Computed values

Crystal & Symmetry & Method & Result \\
\hline
Hg2Zn3S2Te3 & R3m & DFT-PBEsol & elastic constant C44 17.03 GPa; Poisson's ratio (Hill average) 0.336; longitudinal speed of sound in a polycrystal 3.467 km/s; transverse speed of sound in a polycrystal 1.722 km/s; elastic Debye temperature 192.3 K \\
GdFClI & R3m, #160 & SevenNet-l3i5+D3(BJ) (machine-learned potential) & elastic constant C44 4.58 GPa; Poisson's ratio (Hill average) 0.289 \\
TiCrN & P4/nmm, #129 & PET-OMat-S (machine-learned potential) & elastic constant C44 124.4 GPa; Poisson's ratio (Hill average) 0.243; longitudinal speed of sound in a polycrystal 8.484 km/s; transverse speed of sound in a polycrystal 4.944 km/s; elastic Debye temperature 746.1 K \\
TaRu$_{2}$RhAl$_{2}$ & P4mm, #99 & PET-OMat-S (machine-learned potential) & elastic constant C44 92.18 GPa; Poisson's ratio (Hill average) 0.296; longitudinal speed of sound in a polycrystal 5.660 km/s; transverse speed of sound in a polycrystal 3.045 km/s; elastic Debye temperature 414.8 K \\
tetragonal scheelite BiVO4 & I41/a & PET-OMAD-S (machine-learned potential) & elastic constant C44 46.41 GPa; Poisson's ratio (Hill average) 0.336; longitudinal speed of sound in a polycrystal 5.230 km/s; transverse speed of sound in a polycrystal 2.598 km/s; elastic Debye temperature 373.2 K \\
KCaI$_{3}$ & R$\bar{3}$, #148 & PET-OMat-S (machine-learned potential) & elastic constant C44 4.84 GPa; highest zone-centre vibration of the computed cell 181.5 cm⁻¹; Poisson's ratio (Hill average) 0.339; longitudinal speed of sound in a polycrystal 2.327 km/s; transverse speed of sound in a polycrystal 1.148 km/s; elastic Debye temperature 106.5 K \\
Rb$_{3}$KS$_{2}$ & P$\bar{4}$m2, #115 & PET-OMat-S (machine-learned potential) & elastic constant C44 5.56 GPa; Poisson's ratio (Hill average) 0.307; longitudinal speed of sound in a polycrystal 3.162 km/s; transverse speed of sound in a polycrystal 1.669 km/s; elastic Debye temperature 164.1 K \\
ScLaCuGa & F$\bar{4}$3m, #216 & DFT-PBEsol & elastic constant C44 19.06 GPa; Drude plasma energy (mean over directions) 1.921 eV; resistivity times mean free path, ρλ (mean over directions) 24.62 10⁻¹⁶ Ω m²; Poisson's ratio (Hill average) 0.379; longitudinal speed of sound in a polycrystal 3.935 km/s; transverse speed of sound in a polycrystal 1.739 km/s \\
CsAsTe2 & R3m & PET-MAD-S 1.6+D3(BJ) (machine-learned potential) & elastic constant C44 21.53 GPa; Poisson's ratio (Hill average) 0.269; longitudinal speed of sound in a polycrystal 3.125 km/s; transverse speed of sound in a polycrystal 1.757 km/s; elastic Debye temperature 178.1 K \\
AgZnVO$_{4}$ & I$\bar{4}$, #82 & SevenNet-0 (machine-learned potential) & elastic constant C44 15.80 GPa; Poisson's ratio (Hill average) 0.391; longitudinal speed of sound in a polycrystal 4.120 km/s; transverse speed of sound in a polycrystal 1.743 km/s; elastic Debye temperature 232.5 K \\
NbNi$_{2}$Si$_{2}$ & I4/mmm, #139 & PET-OMAD-S (machine-learned potential) & elastic constant C44 78.38 GPa; Poisson's ratio (Hill average) 0.352; longitudinal speed of sound in a polycrystal 6.255 km/s; transverse speed of sound in a polycrystal 2.988 km/s; elastic Debye temperature 428.9 K \\
AgCuIn$_{2}$Te$_{4}$ & I$\bar{4}$2m, #121 & DFT-PBEsol & elastic constant C44 23.85 GPa; Poisson's ratio (Hill average) 0.341; longitudinal speed of sound in a polycrystal 3.414 km/s; transverse speed of sound in a polycrystal 1.678 km/s; elastic Debye temperature 178.1 K \\
SnSb$_{4}$Te$_{7}$ & P$\bar{3}$m1, #164 & DFT (LDA) & elastic constant C44 41.52 GPa; Poisson's ratio (Hill average) 0.236 \\
In$_{4}$NPAs$_{2}$ & P$\bar{4}$m2, #115 & PET-OMAD-S (machine-learned potential) & elastic constant C44 35.31 GPa; Poisson's ratio (Hill average) 0.314; Vickers hardness (empirical estimate) 4.490 GPa; longitudinal speed of sound in a polycrystal 4.389 km/s; transverse speed of sound in a polycrystal 2.284 km/s; elastic Debye temperature 264.5 K \\
Ta$_{2}$W$_{2}$Nb & I4mm, #107 & PET-OMAD-S (machine-learned potential) & elastic constant C44 51.69 GPa; Poisson's ratio (Hill average) 0.381; longitudinal speed of sound in a polycrystal 4.146 km/s; transverse speed of sound in a polycrystal 1.821 km/s; elastic Debye temperature 239.2 K \\
Zr$_{5}$NbC$_{2}$N$_{4}$ & P$\bar{6}$m2, #187 & PET-OMAD-S (machine-learned potential) & elastic constant C44 123.0 GPa; Poisson's ratio (Hill average) 0.241; longitudinal speed of sound in a polycrystal 7.500 km/s; transverse speed of sound in a polycrystal 4.381 km/s; elastic Debye temperature 635.1 K \\
In$_{6}$PAs$_{2}$Sb$_{3}$ & P3m1, #156 & DFT-PBEsol & elastic constant C44 20.37 GPa; Poisson's ratio (Hill average) 0.301; Vickers hardness (empirical estimate) 3.400 GPa; longitudinal speed of sound in a polycrystal 3.778 km/s; transverse speed of sound in a polycrystal 2.016 km/s; elastic Debye temperature 213.8 K \\
KCO$_{3}$ & R$\bar{3}$c, #167 & SevenNet-l3i5 (machine-learned potential) & elastic constant C44 8.80 GPa; Poisson's ratio (Hill average) 0.306; longitudinal speed of sound in a polycrystal 3.813 km/s; transverse speed of sound in a polycrystal 2.016 km/s; elastic Debye temperature 250.9 K \\
In2GaPSb2 & P-4m2 & DFT-PBEsol & elastic constant C44 33.60 GPa; Poisson's ratio (Hill average) 0.283; Vickers hardness (empirical estimate) 3.989 GPa; longitudinal speed of sound in a polycrystal 4.019 km/s; transverse speed of sound in a polycrystal 2.210 km/s; elastic Debye temperature 237.7 K \\
Ir$_{3}$Zn & P4/mmm, #123 & MACE-MPA-0 (machine-learned potential) & elastic constant C44 113.2 GPa; Poisson's ratio (Hill average) 0.310; longitudinal speed of sound in a polycrystal 4.774 km/s; transverse speed of sound in a polycrystal 2.504 km/s; elastic Debye temperature 343.0 K \\
TiCo$_{4}$Ag$_{3}$ & I4/mmm, #139 & PET-OMat-S (machine-learned potential) & elastic constant C44 73.23 GPa; Poisson's ratio (Hill average) 0.321; longitudinal speed of sound in a polycrystal 4.644 km/s; transverse speed of sound in a polycrystal 2.385 km/s; elastic Debye temperature 329.9 K \\
Ba$_{3}$La$_{4}$O$_{9}$ & R3, #146 & MACE-MPA-0 (machine-learned potential) & elastic constant C44 21.28 GPa; Poisson's ratio (Hill average) 0.342; longitudinal speed of sound in a polycrystal 4.662 km/s; transverse speed of sound in a polycrystal 2.284 km/s; elastic Debye temperature 280.8 K \\
CsRbInGaO$_{4}$ & I$\bar{4}$, #82 & MACE-MPA-0 (machine-learned potential) & elastic constant C44 20.79 GPa; highest zone-centre vibration of the computed cell 686.5 cm⁻¹; energy of mixing from CsRbGa2O4 and CsRbIn2O4 in the I-4 structure 4.939 meV/atom; Poisson's ratio (Hill average) 0.347; longitudinal speed of sound in a polycrystal 3.841 km/s; transverse speed of sound in a polycrystal 1.857 km/s \\
YInW$_{2}$O$_{8}$ & P$\bar{3}$m1, #164 & PET-MAD-S 1.6 (machine-learned potential) & elastic constant C44 8.78 GPa; Poisson's ratio (Hill average) 0.347; longitudinal speed of sound in a polycrystal 3.265 km/s; transverse speed of sound in a polycrystal 1.580 km/s; elastic Debye temperature 197.0 K \\